Computed values

compound & symmetry & method & magnetic moment per atom [μB per atom] \\
\hline
Li$_{7}$Ti$_{12}$NbO$_{30}$ & R3 & r2SCANh & 0.00 \\